Computed values

Cu3Sb2 (space group Ibam, no. 72) by r2SCAN → volume-specific absorption cross-section σ_abs/V of a small sphere in H₂O (400–700 nm) 17 μm²/μm³, volume-specific absorption cross-section σ_abs/V of a small sphere in H₂O (700–1350 nm) 3.4 μm²/μm³
Y2MgAu3Zn4 (space group P-4m2) by r2SCAN → volume-specific absorption cross-section σ_abs/V of a small sphere in H₂O (400–700 nm) 26 μm²/μm³, volume-specific absorption cross-section σ_abs/V of a small sphere in H₂O (700–1350 nm) 4.1 μm²/μm³
LaAuGe (space group P-6m2, no. 187) by r2SCAN → volume-specific absorption cross-section σ_abs/V of a small sphere in H₂O (400–700 nm) 16 μm²/μm³, volume-specific absorption cross-section σ_abs/V of a small sphere in H₂O (700–1350 nm) 6.4 μm²/μm³
Sc5RhPt2 (space group Pbam) by r2SCAN → volume-specific absorption cross-section σ_abs/V of a small sphere in H₂O (400–700 nm) 17 μm²/μm³, volume-specific absorption cross-section σ_abs/V of a small sphere in H₂O (700–1350 nm) 5.6 μm²/μm³
Pt5SiAs (space group P4/mmm, no. 123) by r2SCAN → volume-specific absorption cross-section σ_abs/V of a small sphere in H₂O (400–700 nm) 11 μm²/μm³, volume-specific absorption cross-section σ_abs/V of a small sphere in H₂O (700–1350 nm) 2.8 μm²/μm³
Pt2ZnAl2 (space group P-3m1) by r2SCAN → volume-specific absorption cross-section σ_abs/V of a small sphere in H₂O (400–700 nm) 20 μm²/μm³, volume-specific absorption cross-section σ_abs/V of a small sphere in H₂O (700–1350 nm) 6.8 μm²/μm³
Y2PdGa (space group P4/mmm, no. 123) by r2SCAN → volume-specific absorption cross-section σ_abs/V of a small sphere in H₂O (400–700 nm) 20 μm²/μm³, volume-specific absorption cross-section σ_abs/V of a small sphere in H₂O (700–1350 nm) 6.1 μm²/μm³
Mg2Ni4C (space group I41/amd, no. 141) by r2SCAN → volume-specific absorption cross-section σ_abs/V of a small sphere in H₂O (400–700 nm) 23 μm²/μm³, volume-specific absorption cross-section σ_abs/V of a small sphere in H₂O (700–1350 nm) 6.0 μm²/μm³
MnCo5 (space group Cmmm, no. 65) by r2SCAN → volume-specific absorption cross-section σ_abs/V of a small sphere in H₂O (400–700 nm) 14 μm²/μm³, volume-specific absorption cross-section σ_abs/V of a small sphere in H₂O (700–1350 nm) 4.5 μm²/μm³
AuCu3-type ScIn3 (space group Pm-3m) by r2SCAN → volume-specific absorption cross-section σ_abs/V of a small sphere in H₂O (400–700 nm) 14 μm²/μm³, volume-specific absorption cross-section σ_abs/V of a small sphere in H₂O (700–1350 nm) 3.3 μm²/μm³
SrYPd2 (space group P4/mmm, no. 123) by r2SCAN → volume-specific absorption cross-section σ_abs/V of a small sphere in H₂O (400–700 nm) 31 μm²/μm³, volume-specific absorption cross-section σ_abs/V of a small sphere in H₂O (700–1350 nm) 7.0 μm²/μm³
LaY2ScIn4 (space group R-3m, no. 166) by r2SCAN → volume-specific absorption cross-section σ_abs/V of a small sphere in H₂O (400–700 nm) 16 μm²/μm³, volume-specific absorption cross-section σ_abs/V of a small sphere in H₂O (700–1350 nm) 4.0 μm²/μm³